Computed values

Calculations on Tl2MnSnTe4 (space group I-42m) (-1% biaxial strain in the (001) plane) with PBEsol+DMFT yield a calculated VBM–CBM gap of 0.85 eV.